Simulation summary

DFT-r2SCAN gives the AlIn4Zr5(001) surface [P4/mmm, no. 123] a γ_surf of 1.8 J/m².
r2SCAN+rVV10 predicts that SnAsSe3 [R3m] has a modulus of elasticity in shear of 18 GPa and a Young's modulus of 46 GPa.